Simulation summary

Compound	Symmetry	Case	Functional	Remark	Highest saddle-point energy relative to the substitutional solute [eV]
Ta	Im-3m	Cr hopping between interstitial positions	PBEsol on r2SCAN geometries	the same calculation in r2SCAN missed its lab check	3.62
W	Pm-3n	Fe hopping between interstitial positions	RPBE on r2SCAN geometries	the same calculation in r2SCAN missed its lab check	4.91